Task: estimate the r²SCAN result for a (210)-oriented Li2PdSn surface (F-43m, no. 216).
Answer: surface energy γ 0.99 J/m²

Task: estimate the r²SCAN result for a (110)-oriented ordered Ta0.75Nb0.25 surface (Pm-3n, no. 223).
Answer: surface energy γ 2.47 J/m²

Task: estimate the r²SCAN result for a (0001)-oriented Ta2CuZn3 surface (P6_3/mmc, no. 194).
Answer: surface energy γ 2.27 J/m²

Task: estimate the r2SCAN+rVV10 result for a (100)-oriented Sc2Zn2O surface (Fd-3m, no. 227) (remark: perhaps lowered by a distortion).
Answer: surface energy γ 0.82 J/m²

Task: estimate the GGA-PBEsol result for a (100)-oriented Rh5Si3 surface (Pbam, no. 55).
Answer: surface energy γ 2.18 J/m²

Q: What does r²SCAN give for a (10-17)-oriented CdSn2GeSe4 surface (R3m, no. 160)?
A: The surface energy γ is 0.29 J/m².

Task: estimate the r²SCAN result for the (211) surface of K2WO3(TeO3) (P213) (remark: perhaps lowered by a distortion).
Answer: surface energy γ 0.47 J/m²

Q: What does r2SCAN+U give for a (10-1)-oriented Ag3Cu8AuO6 surface (C2/m, no. 12) (remark: may be polar)?
A: The surface energy γ is 0.65 J/m².

Q: What does r²SCAN give for the (100) surface of PtN2 (Pa-3)?
A: The surface energy γ is 2.39 J/m².

Q: What does r2SCAN+rVV10 give for the (210) surface of Sc2TcCo (Fm-3m)?
A: The surface energy γ is 1.86 J/m².

Task: estimate the r2SCAN+rVV10 result for the (11-1) surface of PbBi2Te4 (C2/c).
Answer: surface energy γ 0.34 J/m²

Q: What does r²SCAN give for a (331)-oriented MoRuGe surface (F-43m, no. 216)?
A: The surface energy γ is 2.33 J/m².

Q: What does r2SCAN+rVV10 give for the (11-1) surface of KMoOCl5 (C2/m)?
A: The surface energy γ is 0.15 J/m².

Q: What does r2SCAN+rVV10 give for a (101)-oriented Zn2AuInTe4 surface (I-42m, no. 121)?
A: The surface energy γ is 0.42 J/m².

Q: What does r2SCAN+rVV10 give for a (01-11)-oriented CuPS surface (P3_1, no. 144) (remark: may be polar)?
A: The surface energy γ is 0.80 J/m².

Q: What does r²SCAN give for a (001)-oriented Zr2WN2 surface (I4/mmm, no. 139)?
A: The surface energy γ is 1.51 J/m².

Task: estimate the r²SCAN result for the (112) surface of HoScNi (Pnma) (no spin).
Answer: surface energy γ 1.29 J/m²

Task: estimate the r2SCAN+rVV10 result for a (112)-oriented ZnGaAl2 surface (P4/mmm, no. 123).
Answer: surface energy γ 0.97 J/m²

Q: What does r²SCAN give for the (100) surface of ZnSc2S4 (Fd-3m)?
A: The surface energy γ is 0.60 J/m².

Q: What does r2SCAN+U give for a (110)-oriented LiFe2Ga2RhO8 surface (P4_32_12, no. 96)?
A: The surface energy γ is 1.46 J/m².

Q: What does r2SCAN+rVV10 give for a (11-20)-oriented ZnIn2Ga2As4Te surface (R3m, no. 160)?
A: The surface energy γ is 0.65 J/m².

Q: What does r²SCAN give for the (100) surface of Ti4Nb3Al (Im-3m)?
A: The surface energy γ is 2.06 J/m².

Task: estimate the r²SCAN result for the (10-10) surface of V3MoN4 (P63/mmc).
Answer: surface energy γ 2.53 J/m²

Task: estimate the r2SCAN+rVV10 result for a (100)-oriented Cd4Mn5SbTe8 surface (I-4m2, no. 119).
Answer: surface energy γ 0.45 J/m²

Task: estimate the r²SCAN result for the (211) surface of IrPTe (P213) (remark: may be polar).
Answer: surface energy γ 1.50 J/m²

Task: estimate the r²SCAN result for the (321) surface of Fe3Co4Ga (Im-3m).
Answer: surface energy γ 2.76 J/m²

Task: estimate the r2SCAN+rVV10 result for a (11-1)-oriented AgCd2GaSe2S2 surface (Cm, no. 8).
Answer: surface energy γ 0.37 J/m²

Q: What does r2SCAN+rVV10 give for the (10-13) surface of CdCl2 (P-3m1)?
A: The surface energy γ is 0.26 J/m².

Q: What does r²SCAN give for the (221) surface of FeNi2Pt (Cmcm)?
A: The surface energy γ is 2.22 J/m².

Q: What does r²SCAN give for the (111) surface of Sr6Sn2N (Fm-3m)?
A: The surface energy γ is 0.62 J/m².

Q: What does r2SCAN+rVV10 give for a (11-26)-oriented TiNb3Te3I5 surface (R3m, no. 160)?
A: The surface energy γ is 0.45 J/m².

Task: estimate the r²SCAN result for a (11-23)-oriented Sc8C3P4 surface (R-3m, no. 166).
Answer: surface energy γ 1.19 J/m²